DFT results

Q: What does r2SCANh give for PtSe2Cl6 in P-1?
A: The calculated bandgap energy is 2.5 eV.

Task: estimate the rVV10 result for SiGeS4 in P2_1.
Answer: calculated bandgap energy 2.1 eV

Task: estimate the HSE06 result for LuInS2 in P6_3/mmc.
Answer: density 5.928 g/cc, mean nearest-neighbor separation 2.823 angstrom, a-axis lattice constant 3.896 angstrom, cell parameter along the c axis 15.08 angstrom and ⟨d⟩ from the Lu site to its 6 NNs 2.696 angstrom

Q: What does HSE06 give for ScAuCo4 in F-43m?
A: The magnetization M is 1.0 μB per atom.

Task: estimate the PBEsol result for Ca2NiAuN in P4/mmm (remark: doubtful: the average over energy may be far from the value at the Fermi level itself, and can even change the other way).
Answer: density of states N(E) averaged over approximately EF ± 0.2 eV 0.451 states/eV per atom

Task: estimate the r2SCAN result for AuCu4 in I4/m.
Answer: lowest zone-center optical phonon frequency (negative if imaginary) 117.5 cm-1

Q: What does PBEsol give for Cs2TlCl3 in Immm (-0.75% biaxial strain in the (001) plane)?
A: The lowest zone-center optical phonon frequency (negative if imaginary) is -45.50 cm-1.

Q: What does PBEsol give for LiLaSTe in P3m1?
A: The Debye temperature derived from elastic moduli is 195.1 K.